DFT results

When a Zn atom (bonded to 3 O; 3.23 Å from the defect) at an O vacancy (charge +2; the missing O was bonded to 1 In, 1 Ga and 1 Zn; nearest metals Zn at 2.0 Å, In at 2.3 Å, Ga at 2.9 Å, Zn at 3.2 Å and Ga at 3.3 Å) in low-density non-crystalline InGaZnO4 (mass density 4.75 g/cm³) is calculated with r²SCAN (remark: such values missed their lab check; a learned potential made the glass), the ⁶⁷Zn C_Q is 50.6 MHz and the asymmetry parameter η of the electric field gradient tensor is 0.44.